pristine GaAs(110) surface, reaction N2H4 → NHNH2* + H* (dissociative adsorption), surface cell area 1.35 nm² / r²SCAN+rVV10 / d_H-As (new bond, final state) 1.51 Å / d_N-Ga (new bond, final state) 1.95 Å